Calculated properties

r²SCAN ΔSCF on r²SCAN+rVV10 geometries predicts that a surface Ta atom (bonded to 5 N, and to N of the adsorbate; 0.6 Å below the adsorbate-free surface's top heavy atom; one of 2 alike) beside intact adsorbed N2H4 on clean cubic TaN(100) in a distorted geometry (adsorption density 0.65 nm⁻²) (remark: its lab check passed, but had no case like this; the thin slab distorts; the surface is metastable, as it has a lower form; the slab is probably too thin, so it may be 0.4 eV off; its calibration, in a metal, may not carry over) has a Ta 4f7/2 core-level binding energy (CLBE, Fermi-level reference, aligned to one measured peak) of 23.78 eV.
RPBE ΔSCF on r²SCAN+rVV10 geometries predicts that a surface Ta atom (bonded to 10 Ta, and to Cl of the adsorbate; level with the adsorbate-free surface's top heavy atom; one of 6 alike) beside intact adsorbed HfCl4 on clean Ta(110) (adsorption density 0.81 nm⁻²) (remark: its lab check passed, but had no case like this; partly dissociated, with a bond stretched by over 18%) has a Ta 4f7/2 core-level binding energy (CLBE, Fermi-level reference, aligned to one measured peak) of 22.08 eV and a XPS chemical shift of Ta 4f7/2 from the substrate component of 0.51 eV.